Simulation summary

transition-state theory on rev-vdW-DF2//r2SCAN+rVV10 predicts that the reaction Ru(dmbd)(CO)3 → C9H9O3Ru* + H* (by C-H scission; Ru(dmbd)(CO)3 = tricarbonyl(2,3-dimethylbutadiene)ruthenium) at a full inhibitor layer of trimethoxy(propyl)silane (bound by Si(nPr)(OMe)3 → SiC6H15O3* + ½ H2; 1.9 per nm²) on bare ruthenium(0001) (supercell area 1.57 nm², p$_{gas}$ = 10 Pa) (remark: not checked against measurements; an unconfirmed saddle; the inhibitors move aside, over an unknown barrier; with estimated vibrations) has a k$_B$ T² d ln k/dT for the reaction from the adsorbed state at 250 °C of 1.47 eV, a log10 of the forward rate constant from the adsorbed state (s⁻¹) at 250 °C of -2.5, a log10(k$_{rev}$/s⁻¹) at 250 °C of 6.9 and a log10 of the reaction probability at 250 °C of -18.0.

DD-PBE0 on HSE06 geometries predicts that the $\mathrm{C_{i}}$-$\mathrm{C_{Si}}$ complex in elemental silicon (charge -1, spin 1/2, about C2v symmetry, nucleus: Si with 1 C at 1.89 Å and 3 Si at 2.35 to 2.42 Å, 1.89 Å from the atom with the most spin, mean of 2 alike) (remark: the isotropic part lacks core polarization) has a ²⁹Si Fermi contact term of 27.1 MHz and a ²⁹Si anisotropic HFCC A$_{aniso}$ (A∥ = A$_{iso}$ + 2A_aniso) of -0.52 MHz.

scalar-relativistic MP2 gives the Ar + Tl system (two neutral atoms in free space) (lowest electronic state found, relative to the separated-atom limit) (remark: not checked against measurements; lacks spin-orbit coupling, which matters here) a potential energy of interaction with the atoms 1 Å apart of 172.7 eV, a potential energy of interaction with the atoms 1.1 Å apart of 115.8 eV, a potential energy of interaction with the atoms 1.2 Å apart of 79.11 eV, a potential energy of interaction with the atoms 1.3 Å apart of 54.62 eV, a potential energy of interaction with the atoms 1.4 Å apart of 37.98 eV and a potential energy of interaction with the atoms 1.5 Å apart of 26.55 eV.

LAK on r2SCAN geometries gives R3m InGaZnO$_4$ with 2.78% of the O atoms replaced by Se (1.4×10²¹ cm⁻³) (crystal with Ga and Zn in separate layers, periodic array of neutral dopants, site beside 1 Ga and 3 Zn, at the undoped r2SCAN lattice, site symmetry m, no spin-orbit coupling) (remark: not checked against measurements; another form is close in energy, and other methods may prefer it) a number of free charge carriers in the host bands per impurity atom of 0.00.

HSE06 ΔSCF on r2SCAN+rVV10 geometries predicts that a C atom (in C4H10O3P; bonded to 2 H, C and P) of reacted BuPO3H2 (split into C4H10O3P (on Hf) and H (on O)) on hydroxyl-covered monoclinic HfO$_2$($\bar{1}$11) with OH densities of 2.3 nm⁻² (terminal) and 2.3 nm⁻² (bridging) (adsorbed at an areal density of 0.76/nm²) (remark: not checked against measurements; other products may be lower) has a core-level C 1s binding-energy shift (relative to C bonded to 2 H, C and P in gaseous BuPO3H2) of -0.58 eV.

RPBE on rescaled rev-vdW-DF2 geometries predicts that Ge in place of one Si atom 1.5 Å below the Si-terminated CoSi2(111) surface (remark: the same calculation in rev-vdW-DF2 missed its lab check on pure metals; the thin clean slab is slightly more stable with its upper planes slid) has a Ge_Si defect formation energy with chemical potentials from solid Ge and solid Si of 0.77 eV and an E$_{seg}$ (vs. equivalent site 6.1 Å deep, negative when this site is preferred) of 0.04 eV.

RPBE predicts that Ni at the coincidence interface of Mo(110) with β-Si3N4(0001) (one solute atom per 1.05 nm², matched at 15:2 surface cells, rotated by 19.5°, Si3N4 strained by 3.6% and 1.5%) (remark: the same calculation in r2SCAN missed its lab check; an idealized interface, with no sites tried inside the Si3N4; the fracture surfaces are metastable) has a Rice-Wang change in work of separation per solute atom, solute on the Mo fracture surface (negative if embrittling) of 0.71 eV.

HSE06-D3(BJ)//r2SCAN+rVV10 predicts that the etch step (*Ge)2(*SiF)GeF → the surface without it + GeF2(g) (GeF2 leaving, with its neighbour's F) on Si$_{0.5}$Ge$_{0.5}$(100)-(2×1), with one F on each dimer atom (cell area 1.22 nm²) (remark: r2SCAN+rVV10 missed its lab check on barriers; for the first to leave a perfect terrace; one random arrangement of the alloy) has a reaction barrier of 4.15 eV, a backward barrier from an intermediate of 0.84 eV and a maximum energy climb along the path through desorption, from any state to a later one of 4.62 eV.

rev-vdW-DF2//r2SCAN+rVV10 gives the reaction Zn* + F* + Al(CH3)3(g) → Zn(CH3)* + AlF(CH3)2(g) at a top Zn atom (originally bonded to 4 F and 1 O) on (10$\bar{1}$0) surface of fluorinated wurtzite-type ZnO, 11.9 F atoms/nm² (cell area 1.34 nm²) (remark: not checked against measurements; the surface is metastable, as it has a lower form) a reaction energy of ligand uptake of -0.83 eV.

PBE0-D3(BJ) gives the gas-phase reaction Zr(NMe2)(OiPr)3 → Zr(NMe2)(OiPr)2 + OiPr a R(Zr-O_LG) in the reactant, LG = leaving group of 1.939 Å, a total Mayer-Wiberg bond order to the leaving ligand of 0.94, a reciprocal of the compliance constant of the bond that breaks of 320 N/m, a q$_{Bader}$(LG), reactant (LG = leaving group) of -0.66 e and a ΔE$_{elec}$ for dissociation into unrelaxed fragments of 506 kJ mol⁻¹.

scalar-relativistic Hartree-Fock gives the Te + Re system (two neutral atoms in free space) (head-on approach along the lowest potential curve found, at the stated c.m. energy) (remark: not checked against measurements; lacks spin-orbit coupling, which matters here) a distance of closest approach at 1 eV of 2.162 Å, a distance of closest approach at 3 eV of 2.038 Å, a distance of closest approach at 10 eV of 1.828 Å, a distance of closest approach at 30 eV of 1.585 Å, a distance of closest approach at 100 eV of 1.282 Å and a distance of closest approach at 300 eV of 1.011 Å.

rev-vdW-DF2 predicts that the reaction Mo((CH3)3CN)2(N(CH3)2)(NH3)* → Mo((CH3)3CN)2(NH3)* + N(CH3)2* on Mo/N-terminated β-Mo2N(001) (remark: this method puts whole depositions too far uphill; the program warned about an electronic state) has a reaction energy at infinite separation of the adsorbed species of 0.02 eV.

r2SCAN+rVV10 predicts that a free-standing (110) film of 8 cation layers cut from polar orthorhombic (Pca21) ZrO2 (polar axis c, at -3% biaxial strain, bare) (remark: not checked against measurements; it may have no barrier to the lower form; only metastable; the k-mesh can miss a band edge) has a higher of the two faces' vacuum levels minus the valence band edge energy of 5.90 eV, an ionization potential (IP) at the face with the lower vacuum level of 5.03 eV, a higher-vacuum-level-side electron affinity of 2.57 eV, an electron affinity E$_{ea}$ of the termination with the lower vacuum energy of 1.70 eV and a theoretical E$_g$ (counting any surface states) of 3.33 eV.

r2SCAN meta-GGA predicts that O-vacancy defect in a-In-Ga-Zn-O of metal composition In:Ga:Zn = 4:2:3 (atomic) (realization no. 1 of the 168-atom cell, electron chemical potential at the CBM, atomic reference ½O$_2$) (remark: a learned potential made the glass; not checked against measurements; corrected for the glass's own relaxation) has a lowest defect formation energy over all sites, charge state +2 of 1.90 eV.

r2SCAN meta-GGA gives an O atom (bonded to 1 In and 2 Ga; 2.74 Å from the defect) at an O vacancy (charge 0; the missing O was bonded to 1 In and 2 Ga; nearest metals Ga at 1.9 Å, In at 2.2 Å, Ga at 3.0 Å, In at 3.0 Å and Zn at 3.5 Å) in InGaZnO$_4$ in the amorphous state (remark: not checked against measurements; a learned potential made the glass; includes a lasting rearrangement of the glass; with the core hole its sign may differ) an initial-state O 1s core-level binding energy shift relative to the O average in the defect-free film of -0.11 eV and a ΔE$_B$(O 1s, initial state) with respect to the same site in the defect-free cell of -0.15 eV.

scalar-relativistic CCSD(T) gives the Li + Pt system (two neutral atoms in free space) (lowest electronic state found, relative to the separated-atom limit) (remark: not checked against measurements) a potential energy of interaction with the atoms 0.125 Å apart of 9656.8 eV, a potential energy of interaction with the atoms 0.15 Å apart of 6856.2 eV, a potential energy of interaction with the atoms 0.2 Å apart of 3783.0 eV, a potential energy of interaction with the atoms 0.25 Å apart of 2310.1 eV, a potential energy of interaction with the atoms 0.3 Å apart of 1516.5 eV and a potential energy of interaction with the atoms 0.35 Å apart of 1037.8 eV.

r2SCAN+rVV10 gives the band of the bend of OH bonded to Si (mixed with the rock of CH3 bonded to N; the highest in wavenumber of 3 such; one mode per cell) at the reacting site after the step O-H* + HfCp(NMe2)3 → O-Hf(C5H5)(NMe2)2* + HNMe2 on low-cristobalite SiO$_2$(101) (single-silanol coverage: 4.9 nm⁻²) (simulation cell of 1.6 nm²) (remark: not checked against measurements; the product may have lower forms) an IR intensity per cell with the field normal to the surface of 53 km/mol.

unimolecular rate theory on ωB97M-V//PBE0-D3(BJ) gives gaseous Al(CH3CH(CH2)CH3)2Cp (at 10 Pa with 100 Pa N$_2$ as the bath gas) (remark: this method missed its lab check on main-group rates) a log10(k$_{tot}$/s⁻¹) for one-step unimolecular decomposition at 100 °C of -6.6, a log10(k$_{tot}$/s⁻¹) for one-step unimolecular decomposition at 200 °C of -2.4, a log10(k$_{tot}$/s⁻¹) for one-step unimolecular decomposition at 300 °C of 0.4, a log10(k$_{tot}$/s⁻¹) for one-step unimolecular decomposition at 400 °C of 2.4 and a T$_{dec}$ (total one-step unimolecular decomposition rate = 0.01 s⁻¹) of 210 °C.

r2SCAN+rVV10 gives the removal of one surface atom as Cu(g) on initially unpassivated copper (100) surface with nitrogen adsorbed to an areal density of 7.9 atoms/nm² (cell area 1.01 nm²) (remark: not checked against measurements; an upper bound) a lowest-energy removal cost among the sites examined, any ligands taken off the surface of 4.71 eV.

HSE06+D3(BJ) predicts that a near-interfacial O-DB (backed by 2 Hf, H added) in the amorphous HfO$_2$/1L-WSe$_2$ stack (distance from interface 2 into the amorphous HfO$_2$: 1.2 Å) (remark: one site in one model; shallow levels aren't counted; a lower structure may be missing) has a lowest-energy charge state throughout the monolayer WSe$_2$ gap of 0.00 e.

scalar-relativistic r2SCAN predicts that the Zr + Cd system (two neutral atoms in free space) (lowest of the calculated electronic states) has a splitting between the two lowest-energy electron configurations found (R = 0.3 Å) of 0.12 eV, a splitting between the two lowest-energy electron configurations found (R = 0.35 Å) of 0.56 eV, a splitting between the two lowest-energy electron configurations found (R = 0.4 Å) of 0.44 eV, a splitting between the two lowest-energy electron configurations found (R = 0.5 Å) of 0.07 eV, a splitting between the two lowest-energy electron configurations found (R = 0.6 Å) of 0.88 eV and a splitting between the two lowest-energy electron configurations found (R = 0.7 Å) of 0.75 eV.

rev-vdW-DF2 gives the Zn_Si defect 4.9 Å beneath the Ni/Si-terminated (111) surface of NiSi (axes chosen so that b < a < c) a Zn height above the topmost atoms of the clean surface of -4.88 Å, a Zn displacement from the ideal lattice site of 0.08 Å, a nearest Zn–Ni separation of 2.41 Å, a nearest Zn–Si separation of 2.66 Å, a Bader charge on Zn of 0.28 e and a greatest distance moved by a host atom of 0.18 Å.

scalar-relativistic CCSD(T) predicts that the Mn + Hf system (two neutral atoms in free space) (head-on approach along the lowest potential curve found, at the stated c.m. energy) (remark: not checked against measurements; lacks spin-orbit coupling, which matters here) has a distance of closest approach at 100 eV of 1.033 Å.

ωB97M-V//ωB97X-D3(BJ) predicts that the gas-phase dissociative electron attachment e⁻ + GaMe(iPr) → GaMe + iPr⁻ (remark: not checked against measurements) has a thermochemical reaction threshold ΔE(0 K) of 1.26 eV.

RPBE//rev-vdW-DF2 gives Ti(CH3C(CH2)CH3)(N(CH3)2)2Cl adsorbed on Al-terminated γ-TiAl(110) (remark: the same calculation in rev-vdW-DF2 missed its lab check; some starts fell apart, so it may be short-lived) a formation energy referenced to solid Ti and gas-phase CH$_4$, NH$_3$, HCl and H$_2$ of 6.60 eV.

HSE06 hybrid DFT gives V_Si near the SiO$_2$/Si(001) interface, model 3 (0.6 Å into the Si from interface 2, at a site bonded to 2 O + 2 Si) (remark: one site in one model; includes a wider rearrangement of the stack; not converged with the cell's size; this method missed its lab check) an effective correlation energy U (negative for negative-U behavior), charge state +1 of 1.26 eV, an effective correlation energy U (negative for negative-U behavior), charge state 0 of 1.66 eV and an effective correlation energy U (negative for negative-U behavior), charge state -1 of -0.78 eV.

r2SCAN with HSE06 band edges gives $\mathrm{Mg_{i}}$ in cubic boron monoarsenide in F$\bar{4}$3m (each chemical potential set to the energy per atom of the pure element) (remark: a lower state may be missing; not checked against measurements) a formation energy for E$_F$ in the middle of the band gap of 4.53 eV and a thermodynamically stable charge state at E$_F$ = E$_{VBM}$ + E$_g$/2 of 2 e.

DFT (PBEsol) gives randomly placed O atoms on N sites in W2N in I41/amd (3.1 per 100 lattice sites, or 9% of the N sites) an atomic RMSD from ideal lattice sites of 0.06 Å and a largest principal strain against the perfect crystal at equal volume (in any cell, uncertain by up to 2 points) of 0.5 %.

r2SCAN meta-GGA predicts that wurtzite AlN with 12.5% Zn and 4.17% Mo on the cation sublattice (zero pressure, one Al$_{40}$Zn$_6$Mo$_2$N$_{48}$ SQS) (remark: the same calculation in r2SCAN+rVV10 missed its lab check) has a basal-plane high-frequency permittivity ε$_∞$,11, 3 ∥ c of 4.97 and a high-frequency dielectric constant parallel to the c axis of 5.46.

RPBE//r2SCAN+rVV10 gives the etch step *NH + HCl(g) → Cl (on 1 Ta) + *NH-H (HCl splitting its H-Cl bond; once the site has reacted with 1 HCl) on bare cubic TaN(100), distorted (1.54 nm² cell) (remark: not checked against measurements; a barrierless path may exist; its electronic state is in doubt; the ideal slab's distortion is peculiar to this cell) an intrinsic activation energy (relative to the adsorbed reactant) of 0.31 eV, a TS energy relative to separated reactants of 0.49 eV, a reverse barrier of 2.21 eV and an overall barrier (largest rise from any state to a later one) of 0.49 eV.

r2SCAN+rVV10 gives single F adatom on a freestanding 1T-HfS$_2$ monolayer (remark: a shallow level, mostly set by the cell's size; depends on the cell's size; one charge is never the lowest in HSE06 (negative U); such values missed their lab check) a trap level E$_t$ − E$_v$ (0/-1) of 0.22 eV, a trap depth E$_c$ − E$_t$ (0/-1) of 1.40 eV and a Fermi-level position of the 0/-1 charge-state transition, with the vacuum level as zero of -6.48 eV.

r2SCAN meta-GGA predicts that $\mathrm{Pd_{Al}}$ in alpha-aluminium oxide (q = -3) has a net atomic charge from Bader analysis for one O atom 4.2 Å from the center of the defect of -1.66 e.